{"formula": "low-density amorphous InGaZnO4 (5.24 g/cm³)", "case": "In atom (bonded to 5 O at 2.03 to 2.54 Å), quenched, defect-free, sample ID 8", "xc": "r²SCAN", "remark": "such values missed their lab check, which had only other elements; a learned potential made the glass", "C_Q(¹¹⁵In) [MHz]": -261, "η (EFG)": 0.88}